RPBE + transition-state theory with a kT/h prefactor run on an O vacancy near the interface of SiO2 on Si0.5Ge0.5(001) strained to Si, 0.9 Å into the Si0.5Ge0.5 from interface 1, total charge 0, reaction: Si-Si + HF → Si-F + H-Si (remark: one path at one site in one model; the reactants have a lower arrangement; not checked against measurements) finished: log₁₀ of the forward reaction rate (s⁻¹) including zero-point energy at 125 °C = 4.0, log₁₀ of the forward reaction rate (s⁻¹) including zero-point energy at 400 °C = 7.9
harmonic transition-state theory on RPBE//rev-vdW-DF2 run on the reaction NbBr5* → NbBr4* + Br* on Si-terminated NbSi2(10-12) precovered with 13.7 Si per nm², 1.53 nm² cell (remark: the surface itself rearranges; the layer has a lower arrangement that the search missed; the barrier may be too high, as the path starts above the reactants' lowest state; may be too fast, as any rise to the separated fragments isn't counted) finished: log10 of the forward rate constant in s⁻¹ at 200 °C = 6.9, log10 of the forward rate constant in s⁻¹ at 300 °C = 8.0, log10 of the forward rate constant in s⁻¹ at 400 °C = 8.7
harmonic transition-state theory on r²SCAN+rVV10//rev-vdW-DF2 run on the reaction Ir(CH2CHCH2)2* + O* → Ir(CH2CHCH2)(CH2CHCH)* + OH* on Ir(111) (remark: the same calculation in rev-vdW-DF2 missed its lab check on barriers) finished: base-10 logarithm of the per-site forward rate constant in s⁻¹ at 200 °C and unit coverages = 1.1, base-10 logarithm of the per-site forward rate constant in s⁻¹ at 300 °C and unit coverages = 3.2, base-10 logarithm of the per-site forward rate constant in s⁻¹ at 400 °C and unit coverages = 4.6, log10(k_rev/s⁻¹) at 300 °C, per site at unit coverages = 1.5
r²SCAN run on antiferrodistortive strontium titanate, Ir_Ti defect, charge -1, atom: Ti with 6 O at 1.88 to 1.98 Å, 3.9 Å from the defect finished: ground-state Bader charge of Ti = 2.27 e, Bader charge difference Δq of Ti (defective minus pristine crystal) = -0.02 e
r²SCAN run on V_O defect in the vicinity of the interface between Al₂O₃ and the In-terminated (001) surface of InP, 5.8 Å into the amorphous Al2O3 from interface 2, the lower cation-terminated (001) face of InP against Al2O3, at a site bonded to 3 Al (remark: one site in one model; shallow levels aren't counted; a nearby site is lower; a lower state of another sort isn't counted; a lower structure may be missing) finished: equilibrium charge state with E_F = E_VBM of InP = 2 e, thermodynamically stable charge state at E_F = E_CBM in InP = 0.00 e
rev-vdW-DF2 run on solid Os(C5Me5)H5, molecules packed in space group P21212, Z(primitive) = 4 (remark: this method missed its lab check on differences between like compounds; melting and decomposition are ignored; this method overstates metal-organics' vapor pressures, on average over tenfold; a very soft mode may overstate the entropy and pressure; this functional's sublimation energies depend on the pseudopotentials) finished: log10 of the vapor pressure in Pa at 25 °C = -0.8, log10 of the vapor pressure in Pa at 50 °C = 0.4, log10 of the vapor pressure in Pa at 100 °C = 2.4, log10 of the vapor pressure in Pa at 150 °C = 3.9, sublimation temperature at 1 Torr vapor pressure = 365 K
harmonic transition-state theory on r²SCAN+rVV10//rev-vdW-DF2 run on the reaction SiFN(CH3)2* → SiN(CH3)2* + F* on Si/Ti-terminated Ti5Si3(0001) (remark: the same calculation in rev-vdW-DF2 missed its lab check on barriers; run without spin, with rev-vdW-DF2's change with spin added; the program warned about an electronic state; the barrier may be too low, as DFT didn't follow the whole path) finished: log10 of the forward rate constant in s⁻¹ at 200 °C = 8.9, log10 of the forward rate constant in s⁻¹ at 300 °C = 9.6, log10 of the forward rate constant in s⁻¹ at 400 °C = 10.1, log10(k_rev/s⁻¹) at 300 °C, per site at unit coverages = 2.9
r²SCAN+rVV10 run on wurtzite Al₀.₆₇Sc₀.₃₃N(0001) film sandwiched between two Pt(111) electrodes under short-circuit boundary conditions, 8 cation planes thick, ordered alloy with zigzag chains of the rarer cation, fcc Pt strained to fit the film, abrupt single-domain model, with Al in place of the metal of the electrode's first plane at its top interface, polarized toward the top interface, planes counted from the interface that the polarization points away from (remark: not checked against measurements; an electrode reconstructed) finished: cation–anion polar displacement along the film normal in cation plane 7 = 0.48 Å, cation–anion polar displacement along the film normal in cation plane 8 = 0.53 Å
RPBE//rev-vdW-DF2 run on cleavage of AlBr₂I* into AlBr₂* + I* on a D0₂₃ ZrAl₃(110) slab terminated by Al (remark: this method puts whole depositions too far uphill) finished: Δ_rE for separately adsorbed species = -0.26 eV
HISS run on bixbyite indium oxide (Ia3̄, cubic), N_O defect, total magnetic moment 0 μB for q = +5 and 1 μB for q = +4 (remark: it has rearranged away from the named sites; an unsure charge correction; the same atoms are lower as another defect; the host also self-traps holes; such values missed their lab check) finished: vertical photoionisation energy for hole release from charge state +5 = 2.13 eV
HSE06 ΔSCF on r²SCAN+rVV10 geometries run on low-cristobalite SiO₂ (101) facet terminated by single silanols at 4.9/nm², C atom (in C4H11N2Sb; bonded to 3 H and N; C-N 1.45 Å) of the adsorbed product of the step O-Sb(NMe2)2* + H → O-Sb(NMe2)(NMeCH2)* + H2 (earlier: Sb(NMe2)3 binds at O-H and loses NMe2 as HNMe2), 0.61 nm⁻² coverage (remark: its lab check passed, but had no case like this; the product may have lower forms; less sure, as electrons probably drifted into a level that the hole pulls down) finished: C 1s core-level binding energy (CLBE, from the surface's pre-adsorption vacuum level, aligned to one measured peak) = 291.82 eV
optB88-vdW on rev-vdW-DF2 geometries run on bare (100) surface of TiN, ordered monolayer of the sulfonic acid C6H6O3S (R-SO3H → RSO3* + ½ H2, R = phenyl), molecular coverage 3.74 nm⁻², 1 per periodic cell (remark: this kind of calculation missed its lab check; such changes were mostly too negative; noisy by about 0.05 eV) finished: change in work function after coating (Δφ) = 0.48 eV
r²SCAN run on amorphous In-Ga oxide (In:Ga = 2:1), O atom (bonded to 3 Ga; 2.50 Å from the defect) at an O vacancy holding two H (charge +2; as one H on metal and a hydroxyl; the missing O was bonded to 2 In and 2 Ga; nearest metals Ga at 1.8 Å, Ga at 1.9 Å, In at 2.7 Å, In at 3.2 Å and Ga at 3.5 Å) (remark: not checked against measurements; a learned potential made the glass; includes a lasting rearrangement of the glass; without the cell's charged background, about 0.2 eV higher per unit of positive charge; with the core hole its sign may differ) finished: initial-state O 1s core-level binding energy shift relative to the O average in the defect-free film = 0.47 eV, initial-state contribution to the O 1s binding energy shift, referenced to the same atom with no defect present = -0.11 eV
r²SCAN+rVV10 run on fluorinated rutile GeO₂(110) slab with a terminal F density of 5.6 nm⁻² and a bridging F density of 5.6 nm⁻², etch step *GeF2 + *O + HF(g) + HF(g) → *GeF2-F + *O-H + HF(g) (HF splitting its H-F bond over GeF2 and O, with a second HF as the proton's relay), before the step the site Ge has bonds of 1.84, 1.84, 1.86 and 1.86 (to O) and 1.92 and 1.92 Å (to F), 1.07 nm² slab cell (remark: not checked against measurements; sensitive to the slab's thickness) finished: total binding energy of the two coadsorbed reactants relative to the free molecules and surface (negative if bound) = -0.75 eV
transition-state theory on ωB97M-V//r²SCAN+rVV10 run on H-covered (0001̄) surface of AlN, reaction GaH(g) + H* → GaH2* (insertion in a surface bond) at a surface N atom, 0.75 ML H coverage, 1.00 nm² surface cell (remark: not checked against measurements) finished: log10 r (r in s⁻¹ per free site), from the gas phase at 1 Torr and 1100 °C = 2.7, log10 r (r in s⁻¹ per free site), from the gas phase at 1 Torr and 1350 °C = 2.9, log10 r (r in s⁻¹ per free site), from the gas phase at 1 Torr and 1600 °C = 3.0, log10 of the rate constant in s⁻¹ from the adsorbed state at 1100 °C = 7.8, log10 of the rate constant in s⁻¹ from the adsorbed state at 1350 °C = 8.7, log10 of the rate constant in s⁻¹ from the adsorbed state at 1600 °C = 9.3
r²SCAN run on cubic In₂O₃ (space group Ia-3) in which Hf replaces 1.56% of the In atoms (4.8×10²⁰ cm⁻³), neutral periodic dopants (6 O neighbours), undoped r2SCAN lattice, 2 site symmetry (remark: not checked against measurements; another form is close in energy, and other methods may prefer it) finished: relative change in lattice parameter per unit dopant concentration = 1.09 Å³, computed band gap change due to dopant-induced lattice strain alone = -0.009 eV
r²SCAN run on amorphous In-Zn oxide (In:Zn = 1:2), Zn atom (bonded to 4 O; 4.00 Å from the defect) at interstitial H (charge -1; as H on metal; nearest metals Zn at 1.6 Å, In at 2.2 Å, Zn at 2.4 Å, Zn at 3.1 Å and In at 3.3 Å) (remark: such values missed their lab check; a learned potential made the glass; usually not the lowest form at this charge) finished: ⁶⁷Zn C_Q = -14.5 MHz, EFG tensor asymmetry = 0.44
RPBE on r²SCAN geometries run on excess B atom in non-crystalline MoN, geometry-optimized from the largest cavities, site average (remark: not checked against measurements; a learned potential made the glass; an estimate, as the glass settled further at some sites) finished: insertion energy relative to bulk B = -0.18 eV
r²SCAN with semicore states run on melt-quenched amorphous InGaZnO₄ (quench rate 3 K/ps), O atom (bonded to 2 Ga and 2 Zn at 1.84 to 2.14 Å), defect-free quenched configuration #6 (remark: such values missed their lab check; a learned potential made the glass; the sign means little, as η is near 1) finished: ¹⁷O quadrupole coupling C_Q (eQV_zz/h) = -1.90 MHz
PBEsol on r²SCAN geometries run on cubic NiSi₂ (nickel disilicide) (Fm3̄m, cubic), vacancy-mediated Fe diffusion, replacing nickel, with a nickel-site vacancy as its partner (remark: not checked against measurements; activation energies built on it missed their lab check) finished: barrier to long-range 3D migration = 4.48 eV, maximum saddle-point energy of the dopant-moving jumps, with the lowest dopant–vacancy pair as zero = 4.48 eV
r²SCAN ΔSCF on r²SCAN+rVV10 geometries run on clean (100) surface of germanium with p(2×2) ordering of buckled dimers, C atom (in C4H10AlO; bonded to 3 H and C; one of 2 alike) of the adsorbed product of the step AlMe2(OiPr) → AlMe(OiPr)* + Me*, 0.78 nm⁻² coverage (remark: not checked against measurements; the product may have lower forms) finished: C 1s binding energy minus that of C bonded to 3 H and one C in gaseous AlMe2(OiPr) = -0.34 eV, initial-state part of the C 1s shift (relative to C bonded to 3 H and C in gaseous AlMe2(OiPr)) = 1.23 eV, core-hole screening contribution to the C 1s shift relative to C bonded to 3 H and C in gaseous dimethylaluminium isopropoxide = -1.57 eV
r²SCAN+rVV10//rev-vdW-DF2 run on Mo(CO)₆(ads) on CO-precovered Mo(321) with a CO areal density of 6.6 × 10^14 cm⁻², 1.67 nm² surface supercell (remark: the same calculation in rev-vdW-DF2 missed its lab check on clean surfaces; an adsorbed state may be short-lived) finished: adsorption energy E_ads (negative = bound) = -3.86 eV, shift in adsorption energy vs. the clean surface (positive if weaker) = 2.10 eV
harmonic transition-state theory on rev-vdW-DF2 run on the reaction IrCl3* → IrCl2* + Cl* on Si-terminated IrSi(011) (axes b < a < c) precovered with 19.1 Ir per nm², 1.57 nm² cell (remark: this method missed its lab check on clean surfaces' barriers; the surface itself rearranges; an adsorbed state may be short-lived; it may split as it lands; may be too fast, as any rise to the separated fragments isn't counted) finished: log10 of the forward rate constant in s⁻¹ at 200 °C = 11.9, log10 of the forward rate constant in s⁻¹ at 300 °C = 12.0, log10 of the forward rate constant in s⁻¹ at 400 °C = 12.1
r²SCAN+rVV10 run on N/W(110) with 4.7 N atoms nm⁻² adsorbed on the originally clean surface, surface unit cell of 0.85 nm² (remark: from a provisional projection) finished: mean N-W ICOHP for added N bonded to 3 W = -5.52 eV, mean ICOBI per N–W bond, added N with 3 W neighbours = 0.77